Relaxed structures from a DFT study of the reaction O-Si(OEt)3* → O-SiH(OEt)2* + MeCH=O (β-hydride elimination; following O-H* + Si(OEt)4 → O-Si(OEt)3* + EtOH; the grafted Si is bonded to one O of the surface) on α-cristobalite SiO2(101) with 4.9 single silanols per nm²

They can include metastable forms and reference structures, such as a clean host or a free molecule. Learned potentials proposed many of the starting structures, and made any amorphous part.

A slab (C4H26O66Si33), relaxed in r2SCAN+rVV10 with the first 40 atoms held:
129
Lattice="12.8567 0 0 -2.0524 12.6918 0 0 0 25" pbc="T T F"
H 7.08 2.814 6
H 3.353 5.987 6
H -0.375 9.16 6
H 8.755 12.333 6
H 1.73 0.184 6.474
H 10.859 3.357 6.474
H 7.132 6.53 6.474
H 3.405 9.703 6.474
O 5.86 1.102 7.332
O 2.133 4.275 7.332
O 11.262 7.448 7.332
O 7.535 10.621 7.332
Si 6.589 2.542 7.355
Si 2.862 5.715 7.355
Si -0.866 8.888 7.355
Si 8.264 12.061 7.355
Si 2.254 0.295 7.843
O 9.267 0.518 7.774
Si 11.383 3.467 7.843
O 5.539 3.691 7.774
Si 7.656 6.64 7.843
O 1.812 6.864 7.774
Si 3.929 9.813 7.843
O 10.941 10.037 7.774
O 0 2.816 7.898
O 9.129 5.989 7.898
O 5.402 9.162 7.898
O 1.675 12.335 7.898
Si 5.232 0.017 8.345
O 2.383 1.84 8.29
Si 1.505 3.19 8.345
O 11.512 5.013 8.29
Si 10.634 6.363 8.345
O 7.785 8.186 8.29
Si 6.907 9.536 8.345
O 4.058 11.358 8.29
O 7.806 2.577 8.414
O 4.078 5.75 8.414
O 0.351 8.923 8.414
O 9.481 12.096 8.414
Si 9.11 1.722 8.848
Si 10.774 11.238 8.849
O 10.408 2.681 8.862
Si 5.377 4.891 8.853
O 6.679 5.847 8.863
Si 1.651 8.065 8.853
O 2.952 9.022 8.864
O -0.772 12.185 8.867
O 1.535 3.85 9.811
O 10.677 7.011 9.819
O 6.917 10.168 9.829
O 5.238 0.61 9.852
O 8.955 1.157 10.35
O 5.193 4.301 10.347
O 10.511 10.673 10.338
O 1.466 7.495 10.355
O 0.162 2.121 11.219
O 9.183 5.358 11.199
Si 4.62 0.394 11.329
Si 0.884 3.571 11.251
Si 9.993 6.759 11.251
O 5.454 8.547 11.287
Si 6.266 9.951 11.286
O 1.746 11.687 11.356
O -0.181 4.737 11.593
O 8.985 7.969 11.587
O 5.286 11.181 11.633
O 3.626 1.623 11.672
Si 9.448 1.398 11.873
Si 5.679 4.531 11.876
Si 1.926 7.675 11.897
Si 11.037 10.838 11.856
O -0.357 10.167 11.965
O 10.917 0.785 12.134
O 7.151 3.915 12.125
O 9.567 2.97 12.232
O 5.799 6.104 12.212
O 3.403 7.079 12.151
Si 8.693 4.319 12.347
O 2.013 9.234 12.323
O -1.649 12.39 12.273
O 5.785 0.385 12.449
Si 12.476 1.108 12.371
O 2.054 3.638 12.36
O 11.143 6.738 12.39
Si 4.951 7.467 12.389
O 7.443 9.944 12.394
Si 1.14 10.589 12.374
Si -0.397 5.865 12.736
O 8.385 0.661 12.826
Si 3.36 2.779 12.78
O 0.876 6.859 12.822
Si 8.748 9.069 12.752
Si 5.113 12.294 12.806
O 4.64 3.77 12.855
O 10.023 10.062 12.85
O -0.125 1.811 13.821
O 8.91 5.021 13.807
O 5.142 8.066 13.887
O 1.139 11.201 13.872
H 0.797 1.816 14.123
O 2.944 2.149 14.211
H 9.813 4.976 14.151
O -0.727 5.14 14.159
H 8.679 7.393 14.232
H 6.049 8.253 14.163
O 8.415 8.317 14.157
H -0.406 4.237 14.269
O 5.109 11.659 14.281
H 3.504 1.455 14.62
H 4.454 11.01 14.585
H 2.733 7.773 14.751
H 6.48 1.772 14.873
Si 1.785 11.358 15.34
O 4.38 0.208 15.405
H 1.229 8.356 15.489
O 3.059 10.362 15.554
H 5.232 2.746 15.668
C 2.26 8.055 15.688
C 5.978 1.964 15.821
H 2.232 7.176 16.335
C 5.351 0.702 16.359
C 3.04 9.161 16.355
H 0.769 11.089 16.373
H 6.72 2.334 16.53
H 4.084 8.876 16.488
H 4.056 12.623 16.512
H 4.834 0.889 17.305
H 2.622 9.406 17.337

A slab (C4H26O66Si33), relaxed in r2SCAN+rVV10 with the first 40 atoms held:
129
Lattice="12.8567 0 0 -2.0524 12.6918 0 0 0 25" pbc="T T F"
H 7.08 2.814 6
H 3.353 5.987 6
H -0.375 9.16 6
H 8.755 12.333 6
H 1.73 0.184 6.474
H 10.859 3.357 6.474
H 7.132 6.53 6.474
H 3.405 9.703 6.474
O 5.86 1.102 7.332
O 2.133 4.275 7.332
O 11.262 7.448 7.332
O 7.535 10.621 7.332
Si 6.589 2.542 7.355
Si 2.862 5.715 7.355
Si -0.866 8.888 7.355
Si 8.264 12.061 7.355
Si 2.254 0.295 7.843
O 9.267 0.518 7.774
Si 11.383 3.467 7.843
O 5.539 3.691 7.774
Si 7.656 6.64 7.843
O 1.812 6.864 7.774
Si 3.929 9.813 7.843
O 10.941 10.037 7.774
O 0 2.816 7.898
O 9.129 5.989 7.898
O 5.402 9.162 7.898
O 1.675 12.335 7.898
Si 5.232 0.017 8.345
O 2.383 1.84 8.29
Si 1.505 3.19 8.345
O 11.512 5.013 8.29
Si 10.634 6.363 8.345
O 7.785 8.186 8.29
Si 6.907 9.536 8.345
O 4.058 11.358 8.29
O 7.806 2.577 8.414
O 4.078 5.75 8.414
O 0.351 8.923 8.414
O 9.481 12.096 8.414
Si 9.11 1.721 8.849
Si 10.773 11.238 8.847
O 10.408 2.68 8.861
Si 5.378 4.89 8.852
O 6.679 5.847 8.863
Si 1.651 8.066 8.855
O 2.952 9.022 8.865
O -0.773 12.184 8.867
O 1.534 3.849 9.812
O 10.677 7.012 9.819
O 6.915 10.176 9.826
O 5.243 0.614 9.851
O 8.955 1.152 10.349
O 5.195 4.29 10.343
O 10.501 10.667 10.332
O 1.47 7.504 10.362
O 0.165 2.121 11.226
O 9.202 5.347 11.202
Si 4.623 0.388 11.325
Si 0.89 3.569 11.256
Si 10.001 6.754 11.253
O 5.47 8.538 11.272
Si 6.27 9.948 11.285
O 1.758 11.675 11.338
O -0.168 4.74 11.603
O 8.985 7.956 11.594
O 5.28 11.167 11.647
O 3.621 1.608 11.672
Si 11.04 10.829 11.846
Si 9.453 1.386 11.874
Si 5.688 4.516 11.87
Si 1.936 7.68 11.904
O -0.353 10.157 11.932
O 10.922 0.771 12.13
O 7.163 3.907 12.118
O 9.574 2.956 12.235
O 5.804 6.09 12.199
O 3.414 7.088 12.151
Si 8.705 4.308 12.347
O 2.016 9.237 12.345
O -1.641 12.381 12.26
O 5.785 0.383 12.449
Si 12.48 1.097 12.37
O 2.065 3.635 12.359
O 11.157 6.746 12.387
Si 4.968 7.459 12.376
O 7.452 9.945 12.387
Si 1.136 10.59 12.359
Si -0.387 5.871 12.743
O 8.391 0.645 12.825
Si 3.367 2.768 12.779
O 0.891 6.86 12.834
Si 8.753 9.066 12.751
O 10.034 10.052 12.846
Si 5.109 12.288 12.814
O 4.654 3.75 12.851
O -0.121 1.788 13.825
O 8.919 5.01 13.808
O 1.106 11.225 13.847
O 5.182 8.058 13.869
H 0.802 1.796 14.124
H 6.094 8.231 14.141
O 2.946 2.145 14.212
H 9.823 4.967 14.152
O -0.732 5.153 14.165
O 8.407 8.325 14.16
H -0.391 4.261 14.297
H 8.692 7.409 14.254
O 5.091 11.664 14.293
H 3.498 1.451 14.633
H 4.419 11.032 14.598
H 2.985 8.397 14.914
H 6.274 1.922 14.965
Si 1.727 11.35 15.33
O 4.331 0.19 15.452
O 3 10.355 15.553
C 2.851 8.945 15.846
H 5.038 2.746 15.932
C 5.833 1.999 15.96
H 1.837 8.761 16.218
H 0.678 11.048 16.319
C 5.312 0.657 16.411
H 4.883 8.788 16.499
H 4.067 12.617 16.461
H 6.605 2.342 16.649
C 3.886 8.54 16.863
H 3.843 7.462 17.027
H 4.83 0.725 17.39
H 3.722 9.047 17.814

A slab (C4H26O66Si33), relaxed in r2SCAN+rVV10 with the first 40 atoms held:
129
Lattice="12.8567 0 0 -2.0524 12.6918 0 0 0 25" pbc="T T F"
H 7.08 2.814 6
H 3.353 5.987 6
H -0.375 9.16 6
H 8.755 12.333 6
H 1.73 0.184 6.474
H 10.859 3.357 6.474
H 7.132 6.53 6.474
H 3.405 9.703 6.474
O 5.86 1.102 7.332
O 2.133 4.275 7.332
O 11.262 7.448 7.332
O 7.535 10.621 7.332
Si 6.589 2.542 7.355
Si 2.862 5.715 7.355
Si -0.866 8.888 7.355
Si 8.264 12.061 7.355
Si 2.254 0.295 7.843
O 9.267 0.518 7.774
Si 11.383 3.467 7.843
O 5.539 3.691 7.774
Si 7.656 6.64 7.843
O 1.812 6.864 7.774
Si 3.929 9.813 7.843
O 10.941 10.037 7.774
O 0 2.816 7.898
O 9.129 5.989 7.898
O 5.402 9.162 7.898
O 1.675 12.335 7.898
Si 5.232 0.017 8.345
O 2.383 1.84 8.29
Si 1.505 3.19 8.345
O 11.512 5.013 8.29
Si 10.634 6.363 8.345
O 7.785 8.186 8.29
Si 6.907 9.536 8.345
O 4.058 11.358 8.29
O 7.806 2.577 8.414
O 4.078 5.75 8.414
O 0.351 8.923 8.414
O 9.481 12.096 8.414
Si 10.776 11.238 8.847
Si 9.109 1.721 8.853
O 10.408 2.678 8.863
Si 5.378 4.892 8.856
O 6.681 5.847 8.863
Si 1.65 8.065 8.853
O 2.952 9.02 8.864
O -0.774 12.188 8.866
O 5.235 0.638 9.839
O 1.521 3.841 9.816
O 10.67 7.006 9.822
O 6.944 10.17 9.825
O 10.531 10.662 10.335
O 8.944 1.156 10.358
O 5.192 4.334 10.363
O 1.452 7.495 10.353
O 0.125 2.134 11.241
O 9.212 5.326 11.215
O 5.472 8.504 11.222
Si 4.601 0.4 11.306
Si 0.871 3.574 11.261
Si 9.993 6.744 11.255
Si 6.268 9.916 11.261
O 1.741 11.683 11.285
O -0.176 4.758 11.606
O 8.965 7.942 11.586
O 5.259 11.128 11.591
O 3.604 1.614 11.677
Si 9.419 1.366 11.895
Si 5.666 4.539 11.901
Si 1.922 7.686 11.891
Si 11.041 10.837 11.858
O -0.349 10.186 12.01
O 7.142 3.933 12.141
O 3.4 7.087 12.123
O 10.894 0.768 12.156
O 9.52 2.931 12.284
O 5.781 6.105 12.29
O 2.025 9.246 12.301
O -1.667 12.392 12.269
O 5.78 0.386 12.413
Si 12.452 1.106 12.387
O 2.043 3.631 12.365
Si 8.689 4.309 12.37
O 11.145 6.76 12.391
Si 4.941 7.48 12.368
O 7.42 9.914 12.397
Si 1.169 10.613 12.355
Si -0.395 5.888 12.747
Si 8.742 9.051 12.745
O 8.361 0.582 12.829
Si 3.344 2.767 12.794
O 0.879 6.881 12.832
O 10.009 10.054 12.832
Si 5.068 12.238 12.759
O 4.63 3.754 12.86
O -0.144 1.783 13.845
O 8.914 5.03 13.82
O 5.13 8.203 13.821
O 1.271 11.271 13.815
H 0.779 1.794 14.146
O 2.919 2.148 14.223
H 9.817 4.983 14.165
O -0.748 5.177 14.17
H 8.684 7.375 14.225
H 6.025 8.186 14.184
O 8.436 8.306 14.161
H 4.865 10.546 14.203
O 4.907 11.51 14.198
H -0.366 4.309 14.338
H 3.473 1.49 14.702
H 6.318 1.761 14.773
H -0.139 8.945 14.773
H -1.246 11.196 14.914
H 11.035 8.8 15.279
Si 1.66 11.421 15.382
O 4.263 0.262 15.571
C -0.842 9.18 15.576
C 5.996 1.916 15.805
H 5.279 2.738 15.821
H 2.714 10.477 15.786
C -0.925 10.671 15.819
O 0.322 11.217 16.267
C 5.394 0.655 16.377
H 6.867 2.21 16.393
H 4.072 12.535 16.375
H -0.522 8.657 16.478
H -1.651 10.892 16.603
H 5.043 0.818 17.399

A slab (C4H26O66Si33), relaxed in r2SCAN+rVV10 with the first 40 atoms held:
129
Lattice="12.8567 0 0 -2.0524 12.6918 0 0 0 25" pbc="T T F"
H 7.08 2.814 6
H 3.353 5.987 6
H -0.375 9.16 6
H 8.755 12.333 6
H 1.73 0.184 6.474
H 10.859 3.357 6.474
H 7.132 6.53 6.474
H 3.405 9.703 6.474
O 5.86 1.102 7.332
O 2.133 4.275 7.332
O 11.262 7.448 7.332
O 7.535 10.621 7.332
Si 6.589 2.542 7.355
Si 2.862 5.715 7.355
Si -0.866 8.888 7.355
Si 8.264 12.061 7.355
Si 2.254 0.294 7.843
O 9.266 0.518 7.774
Si 11.383 3.467 7.843
O 5.539 3.691 7.774
Si 7.656 6.64 7.843
O 1.812 6.864 7.774
Si 3.929 9.813 7.843
O 10.942 10.037 7.774
O 0 2.816 7.898
O 9.129 5.989 7.898
O 5.402 9.162 7.898
O 1.675 12.335 7.898
Si 5.232 0.017 8.345
O 2.383 1.84 8.29
Si 1.505 3.19 8.345
O 11.512 5.013 8.29
Si 10.634 6.363 8.345
O 7.785 8.186 8.29
Si 6.907 9.536 8.345
O 4.058 11.358 8.29
O 7.806 2.577 8.414
O 4.078 5.75 8.414
O 0.351 8.923 8.414
O 9.48 12.096 8.414
Si 9.11 1.721 8.849
Si 10.772 11.237 8.847
O 10.408 2.68 8.863
Si 5.377 4.89 8.853
O 6.679 5.847 8.864
Si 1.651 8.065 8.855
O 2.952 9.021 8.864
O -0.773 12.184 8.867
O 5.245 0.616 9.85
O 1.534 3.847 9.813
O 10.676 7.011 9.82
O 6.919 10.176 9.825
O 8.955 1.15 10.349
O 5.192 4.294 10.344
O 10.501 10.664 10.331
O 1.469 7.504 10.363
O 0.166 2.121 11.23
O 9.21 5.344 11.209
Si 4.628 0.387 11.324
Si 0.894 3.567 11.26
Si 10.006 6.752 11.258
O 5.483 8.531 11.272
Si 6.276 9.945 11.284
O 1.764 11.673 11.331
O -0.161 4.74 11.611
O 8.989 7.952 11.603
O 5.283 11.159 11.646
O 3.626 1.605 11.677
Si 11.047 10.827 11.842
Si 9.456 1.379 11.873
Si 5.691 4.515 11.87
Si 1.941 7.679 11.902
O -0.346 10.153 11.924
O 10.926 0.764 12.124
O 7.166 3.901 12.105
O 3.42 7.086 12.143
O 9.578 2.949 12.236
O 5.81 6.087 12.207
Si 8.706 4.301 12.348
O 2.023 9.236 12.344
O -1.634 12.379 12.254
O 5.79 0.377 12.447
Si 12.483 1.091 12.369
O 2.069 3.63 12.363
O 11.164 6.746 12.39
Si 4.973 7.456 12.376
O 7.459 9.946 12.386
Si 1.142 10.589 12.354
Si -0.379 5.874 12.747
O 8.396 0.637 12.826
Si 3.373 2.766 12.783
O 0.9 6.862 12.836
Si 8.759 9.069 12.754
O 10.043 10.051 12.846
Si 5.113 12.28 12.812
O 4.659 3.749 12.852
O -0.122 1.771 13.83
O 8.911 4.994 13.813
O 1.106 11.228 13.839
O 5.176 8.062 13.869
H 0.799 1.777 14.132
H 6.085 8.24 14.145
O 2.959 2.144 14.219
H 9.809 4.94 14.168
O -0.722 5.164 14.174
O 8.411 8.338 14.167
H -0.355 4.286 14.325
H 8.711 7.428 14.276
O 5.096 11.654 14.291
H 3.516 1.452 14.634
H 4.427 11.016 14.591
H 6.445 1.773 14.971
H 2.972 8.358 14.963
Si 1.738 11.346 15.318
O 4.361 0.18 15.435
O 3.001 10.337 15.531
H 5.197 2.707 15.814
C 5.947 1.923 15.929
C 2.845 8.941 15.875
H 1.832 8.777 16.259
H 0.694 11.056 16.316
C 5.327 0.636 16.413
H 4.882 8.764 16.513
H 4.035 12.555 16.536
H 6.691 2.264 16.65
C 3.883 8.568 16.902
H 3.809 7.504 17.134
H 4.806 0.779 17.364
H 3.745 9.138 17.822

A slab (C4H26O66Si33), relaxed in r2SCAN+rVV10 with the first 40 atoms held:
129
Lattice="12.8567 0 0 -2.0524 12.6918 0 0 0 25" pbc="T T F"
H 7.08 2.814 6
H 3.353 5.987 6
H -0.375 9.16 6
H 8.755 12.333 6
H 1.73 0.184 6.474
H 10.859 3.357 6.474
H 7.132 6.53 6.474
H 3.405 9.703 6.474
O 5.86 1.102 7.332
O 2.133 4.275 7.332
O 11.262 7.448 7.332
O 7.535 10.621 7.332
Si 6.589 2.542 7.355
Si 2.862 5.715 7.355
Si -0.866 8.888 7.355
Si 8.264 12.061 7.355
Si 2.254 0.295 7.843
O 9.267 0.518 7.774
Si 11.383 3.467 7.843
O 5.539 3.691 7.774
Si 7.656 6.64 7.843
O 1.812 6.864 7.774
Si 3.929 9.813 7.843
O 10.941 10.037 7.774
O 0 2.816 7.898
O 9.129 5.989 7.898
O 5.402 9.162 7.898
O 1.675 12.335 7.898
Si 5.232 0.017 8.345
O 2.383 1.84 8.29
Si 1.505 3.19 8.345
O 11.512 5.013 8.29
Si 10.634 6.363 8.345
O 7.785 8.186 8.29
Si 6.907 9.536 8.345
O 4.058 11.358 8.29
O 7.806 2.577 8.414
O 4.078 5.75 8.414
O 0.351 8.923 8.414
O 9.481 12.096 8.414
Si 9.11 1.721 8.85
Si 10.773 11.237 8.847
O 10.408 2.68 8.861
Si 5.378 4.891 8.852
O 6.679 5.847 8.864
Si 1.651 8.066 8.854
O 2.953 9.022 8.865
O -0.773 12.184 8.867
O 1.535 3.846 9.813
O 10.68 7.012 9.818
O 6.918 10.173 9.827
O 5.243 0.613 9.851
O 5.192 4.296 10.344
O 10.5 10.666 10.331
O 8.954 1.154 10.351
O 1.466 7.505 10.362
O 0.168 2.114 11.226
O 9.212 5.337 11.198
Si 4.626 0.383 11.325
Si 0.893 3.562 11.258
Si 10.004 6.748 11.252
O 5.474 8.529 11.268
Si 6.273 9.939 11.285
O 1.761 11.669 11.332
O -0.165 4.733 11.606
O 8.983 7.945 11.595
O 5.283 11.156 11.647
O 3.623 1.601 11.676
Si 11.04 10.824 11.844
Si 9.451 1.382 11.876
Si 5.687 4.516 11.871
Si 1.934 7.677 11.903
O -0.352 10.153 11.926
O 10.922 0.768 12.13
O 7.163 3.907 12.11
O 3.413 7.083 12.143
O 9.571 2.951 12.248
O 5.803 6.088 12.213
Si 8.704 4.306 12.345
O 2.015 9.233 12.347
O -1.643 12.375 12.262
O 5.788 0.372 12.449
Si 12.48 1.091 12.37
O 2.067 3.627 12.361
O 11.16 6.741 12.385
Si 4.965 7.457 12.376
O 7.453 9.933 12.39
Si 1.136 10.588 12.355
Si -0.385 5.866 12.744
O 8.392 0.635 12.826
Si 3.369 2.762 12.782
O 4.654 3.748 12.85
O 0.892 6.856 12.834
Si 8.756 9.055 12.753
O 10.035 10.043 12.844
Si 5.111 12.277 12.814
O -0.121 1.781 13.826
O 8.911 5.018 13.803
O 1.104 11.229 13.84
O 5.164 8.068 13.868
H 0.801 1.788 14.127
H 6.072 8.253 14.144
O 2.956 2.141 14.218
H 9.812 4.972 14.153
O -0.732 5.15 14.167
H 8.671 7.384 14.236
O 8.421 8.313 14.163
H -0.389 4.26 14.303
O 5.095 11.65 14.293
H 3.515 1.45 14.634
H 4.427 11.013 14.593
H 2.952 8.366 14.944
H 6.486 1.735 14.974
Si 1.734 11.352 15.32
O 4.364 0.183 15.431
O 2.992 10.336 15.539
H 5.228 2.702 15.766
C 5.966 1.913 15.916
C 2.816 8.937 15.862
H 1.795 8.778 16.226
H 0.686 11.07 16.316
C 5.321 0.645 16.415
H 4.839 8.725 16.532
H 6.696 2.263 16.648
H 4.016 12.555 16.562
C 3.831 8.538 16.901
H 3.74 7.472 17.117
H 4.79 0.814 17.356
H 3.683 9.096 17.826
